DFT results

formula; symmetry; system; theory; remark; formation energy E_f [eV]
Pd-Au-Cu compound PdAu6Cu; P4/mmm, tetragonal; neutral V_Au (next to 8 Au and 4 Pd), pure-element reservoirs, 32-atom supercell; DFT (PBEsol); -; 1.09
strontium copper nickel arsenide (Sr2Cu3NiAs4); P-4m2, tetragonal; neutral Ni_Cu (4-fold site), pure-element reservoirs, 30-atom supercell; SevenNet-0 (machine-learned potential); -; 0.01
Ti2Pd2Au2InAl; P-4m2, tetragonal; neutral In_Pd, pure-element reservoirs, 32-atom supercell; BEEF-vdW; doubtful: it includes the strain energy of another functional's geometry; 2.05
tantalum niobium vanadium carbide (Ta4Nb3VC8); P2/m, monoclinic; neutral O_i, pure-element reservoirs, 32-atom supercell; DFT (r2SCAN); -; 2.09
Co-Pt-Ni compound Co5Pt6Ni; Immm, orthorhombic; neutral Ni_Co (site 2 of 3), pure-element reservoirs, 36-atom supercell; DFT (r2SCAN); -; -0.11
tantalum niobium carbide (Ta2Nb4C3); Cm, monoclinic; neutral V_Nb (site 1 of 4), pure-element reservoirs, 27-atom supercell; PET-OMat-S (machine-learned potential); -; 4.14
InB4Sb5; Cm, monoclinic; neutral In_Sb (next to 3 B), pure-element reservoirs, 30-atom supercell; DFT-LDA; doubtful: it includes the strain energy of another functional's geometry; 0.71
vanadium digermanide; I4/mmm, tetragonal; neutral v_V, in the vanadium-rich limit, using a cell of 27 atoms; DFT-LDA; doubtful: it includes the strain energy of another functional's geometry; 2.95